crystal	symmetry	case	theory	remark	result	experimental value
Gd₂FeI₂	R3̄m	-	r2SCAN+rVV10	the magnetic order is undecided	net spin moment 0.00 μ_B/atom	-
Gd₄N₂Se₃	C2/m	-	DFT (r2SCAN)	-	volume per atom 23.6 Å³ per atom	-
NbTeBr₃	P2/c	-	hybrid DFT (HSE06)	-	calculated Eg (direct) 1.67 eV	-
CeCu3Ru4O12	Im-3	-	r2SCAN+U	-	net spin moment 0.15 μ_B/atom	-
Li₁₁Ni₂N₅	Cm	-	DFT (r2SCAN)	-	enthalpy of formation -0.40 eV atom⁻¹	-
TiMo	Fd3̄m	-	DFT (r2SCAN)	-	enthalpy of formation -0.06 eV atom⁻¹	-
YZrAu₂	Fm3̄m	-	DFT (PBE)	-	compression modulus 106 GPa	-
TlCr5Se8	C2/m	-	DFT (r2SCAN)	-	max. atomic moment 2.94 μB; magnetization 0.57 T; min(E_non-FM) − EFM 4 meV per magnetic atom	-
AgSbS2	Cc	-	DFT (r2SCAN)	-	calculated density 5.28 g cm⁻³; decomposition energy (negative if stable) 51 meV/atom; cohesive energy (E_coh) 3.04 eV atom⁻¹	density 5.25 g/cm³ (miargyrite, directly measured)
Li4ZnF6	C2	-	DFT (r2SCAN)	-	calculated energy band gap 6.93 eV	-
Cr2V3O6	C2	-	r2SCAN+U	-	enthalpy of formation -2.18 eV atom⁻¹	-
Ho2SeS2	C2	-	DFT (r2SCAN)	-	enthalpy of formation -2.31 eV atom⁻¹	-
KRh₄O₈	I4/m	-	DFT (PBE)	-	calculated density 6.07 g cm⁻³; decomposition energy (negative if stable) -66 meV/atom; cohesive energy (E_coh) 4.69 eV atom⁻¹; total density of states (TDOS) at EF 0.56 per eV per atom	-
GaTaO₄ (gallium tantalate)	P2₁2₁2	-	r2SCAN+rVV10	-	calculated density 8.18 g cm⁻³; cohesive energy (E_coh) 6.49 eV atom⁻¹	-
WMoO6	P21	-	r2SCAN+U	-	volume per atom 13.5 Å³ per atom	-
Tl₂GeTeO₆	R3	-	DFT (r2SCAN)	-	modulus of rigidity 21 GPa; E 51 GPa	-
Li₃MnGaO₄	P4̄2c	-	DFT (r2SCAN)	-	calculated density 3.65 g cm⁻³; cohesive energy (E_coh) 4.47 eV atom⁻¹	-
Nb2InC MAX phase	P63/mmc	-	DFT (r2SCAN)	-	net spin moment 0.00 μ_B/atom	-
FeRh₂O₄(OH)	Imm2	-	r2SCAN+rVV10	-	enthalpy of formation -1.16 eV atom⁻¹	-
RbCoAlAs₂	P4₂/mmc	-	r2SCAN+rVV10	-	volume per atom 23.1 Å³ per atom	-
NaY(CO₃)₂ (sodium yttrium carbonate)	R3̄	-	DFT (r2SCAN)	-	calculated density 3.20 g cm⁻³; cohesive energy (E_coh) 6.03 eV atom⁻¹	-
Ag2HgI4	I-4	-	r2SCAN+rVV10	-	decomposition energy (negative if stable) 5 meV/atom	-
Tl₃InCl₆	R3̄	-	HSEsol	-	calculated energy band gap 3.99 eV	-
AgBiTe₂ (silver bismuth telluride)	R3̄m	-	hybrid DFT (HSE06)	-	calculated energy band gap 0.29 eV	AgBiTe2 (rocksalt (B1), Fm-3m): band gap 0.3 eV
U₄ZrTi	Pmmm	-	DFT (PBE)	-	net spin moment 0.00 μ_B/atom	-
U₃O₈ (triuranium octaoxide)	Cmmm	-	r2SCAN+U	-	modulus of rigidity 64.7 GPa; E 174 GPa	U3O8 (Amm2): Young's modulus 172.2 GPa (293 K)
LiFe₂F₆	P3	transition: Curie	r2SCAN+U fit to orders, Monte Carlo	-	Curie temperature TC by total-energy mapping 66 K	-
LiFeAs (lithium iron arsenide)	P4/nmm	kelvin: 600	PBEsol+DMFT at 600 K	-	relative spectral weight of the magnetic ions at the poorer edge of that gap 0.0 %	-
Si₃H₃OBr₇·H₂O	P1	ISPIN = 1	r2SCAN+D4	-	calculated energy band gap 4.52 eV	-
Hf₂BeP₂	P6₃/mmc	-	DFT (r2SCAN)	-	modulus of rigidity 91.4 GPa; E 229 GPa	-
Li₂CrO₃	C2/m	double counting: following, kelvin: 600	PBEsol+DMFT at 600 K, paramagnetic	-	Eg (DMFT, paramagnetic) 0.0 eV; mass renormalisation factor within DMFT 5.5; DMFT electronic specific heat coefficient per formula unit 33.5 mJ/(mol K²); maximum persistent local moment μ_loc (one Cartesian component, paramagnetic DMFT) 1.9 μB; largest DMFT instantaneous on-site magnetic moment (z component) 2.31 μB	-
CeScSi	I4/mmm	-	DFT (PBE)	-	modulus of rigidity 32 GPa; E 81 GPa	-